When Sc4Ge2O (space group I4/mmm, no. 139) is calculated with r2SCAN, the g(E_F) is 0.40 per eV per atom.
We ran r2SCAN+rVV10 on the zirconium titanium telluride Zr4TiTe8 (space group C2/m, no. 12) and found that its g(E_F) is 0.42 per eV per atom.
When Zr5Si3Bi (space group P63/mcm, no. 193) is calculated with r2SCAN, the g(E_F) is 0.38 per eV per atom.
When the Mg-Cu-Au compound MgCu2Au2 (space group C2/m, no. 12) is calculated with r2SCAN, the g(E_F) is 0.27 per eV per atom.
When Hf3PdCu2Al3 (space group P-62m) is calculated with r2SCAN, the g(E_F) is 0.36 per eV per atom.
When the yttrium aluminum silicide Y2Al3Si (space group Pmm2, no. 25) is calculated with r2SCAN, the g(E_F) is 0.37 per eV per atom.
We ran r2SCAN on the Rh-Pt-Zn compound Rh5Pt4Zn (space group Pmmm, no. 47) and found that its g(E_F) is 1.48 per eV per atom.
When the Sc-Ru-In compound Sc2RuIn (space group P4/mmm, no. 123) is calculated with r2SCAN, the g(E_F) is 0.31 per eV per atom.
When the Rh-Zr-Sn compound Rh2ZrSn (space group I4/mmm, no. 139) is calculated with r2SCAN, the g(E_F) is 0.33 per eV per atom.
We ran r2SCAN on the Ti-Rh-Zn compound Ti3Rh2Zn3 (space group P-62m, no. 189) and found that its g(E_F) is 0.59 per eV per atom.
When the Zr-Co-Ir compound Zr2CoIr (space group Amm2, no. 38) is calculated with r2SCAN, the g(E_F) is 0.70 per eV per atom.
We ran r2SCAN on Sr3In2Ga9 (space group Immm) and found that its g(E_F) is 0.34 per eV per atom.
We ran r2SCAN on the Mn-Pt-In compound MnPt9In2 (space group P4/mmm, no. 123) and found that its g(E_F) is 0.85 per eV per atom.
We ran r2SCAN on the vanadium manganese gallium carbide V4Mn2Ga3C3 (space group C2/c, no. 15) and found that its g(E_F) is 0.41 per eV per atom.
When Sr2FeCuSn4 (space group Amm2) is calculated with r2SCAN, the g(E_F) is 0.41 per eV per atom.
We ran r2SCAN on HfZrTi2N4 (space group P2/m) and found that its g(E_F) is 0.39 per eV per atom.
When SrHfCu4Al2 (space group P-6m2) is calculated with r2SCAN, the g(E_F) is 0.37 per eV per atom.
We ran r2SCAN on the lithium niobium oxide Li2NbO3 (space group Immm, no. 71) and found that its g(E_F) is 0.22 per eV per atom.
When the Ca-In-Sn compound CaInSn (space group P21/c, no. 14) is calculated with r2SCAN, the g(E_F) is 0.19 per eV per atom.
We ran r2SCAN on the strontium ruthenium gold nitride Sr2RuAuN (space group P4/mmm, no. 123) and found that its g(E_F) is 0.32 per eV per atom.
When the titanium phosphide Ti2P (space group I4/mmm, no. 139) is calculated with r2SCAN, the g(E_F) is 0.55 per eV per atom.
We ran r2SCAN on HfZrTiIn (space group P4/nmm) and found that its g(E_F) is 0.97 per eV per atom.
When the La-Pd-Ag compound La3Pd3Ag (space group C2/m, no. 12) is calculated with r2SCAN, the g(E_F) is 0.64 per eV per atom.
We ran r2SCAN+rVV10 on Nb3InBi5 (space group P6/mmm) and found that its g(E_F) is 0.60 per eV per atom.